Calculations on near-interfacial oxygen vacancy in the GeO₂/Ge(001) system (2.7 Å deep in the a-GeO₂ layer measured from interface 1, bonded to 2 Ge) with DFT-r2SCAN (remark: one site in one model; one charge is only metastable; includes a wider rearrangement of the stack; the carrier is trapped on other atoms nearby; its rebonding leaves an atom further out short of a bond; a charge may be bound only by the small cell; the same calculation in HSE06 missed its lab check) yield a (0/-1) charge transition level above the Ge VBM of 0.71 eV.